Calculations on willemite-II Si3N4 (I-43d) (+1% biaxial strain in the (001) plane) with MACE-MPA-0+D3(BJ) (machine-learned potential) yield an E(ε) − E(0) of 2.227 meV per atom and an average in-plane stress (σxx + σyy)/2 (tensile > 0) of 3.754 GPa.
Calculations on PdFe (C2/m) with DFT (PBEsol) yield an average Pd-site bond length (12 nearest neighbors) of 2.682 angstrom.
With DFT (PBEsol), we obtain for PdPt2Co (P4/mmm) (udud magnetic order) a magnetization M of 0.00 μB/atom.
Calculations on AlCdSbS (R3m) with PET-OMat-S (machine-learned potential) yield an elastic stiffness constant C44 of 19.09 GPa, a Poisson's ratio (Hill) of 0.298, a polycrystalline longitudinal elastic wave velocity vl of 4.217 km s⁻¹, a transverse sound velocity vt of the polycrystalline aggregate of 2.260 km s⁻¹ and a ΘD (elastic) of 247.1 K.